Calculated properties

Within HISS, Si on C's site near the interface of nitrided SiO2 on the polar faces of 4H-SiC (3.8 Å into the 4H-SiC from interface 1, the Si face, (0001), of 4H-SiC against nitrided SiO2, at a site bonded to 4 Si) (remark: one site in one model; one charge is only metastable; the same calculation in HSE06 missed its lab check) is found to have a defect level (+2/+1) above E_V of 4H-SiC of -0.26 eV.